formula & system & method & remark & switching barrier [meV per 8-atom cell] \\
\hline
monolayer of NbOI2-type NbOClBr (Cl and Br on alternate bridges, with the metals paired across Cl) & uniform polarization reversal at fixed lattice & HSE06 on r2SCAN+rVV10 geometries & not checked against measurements; not at this method's own saddle & 38.61 \\
NbOI2-type monolayer NbOI2 & at -2% strain along the halogen-bridged axis with the other axis held, uniform polarization reversal at fixed lattice & r2SCAN+rVV10 & not checked against measurements & 11.86 \\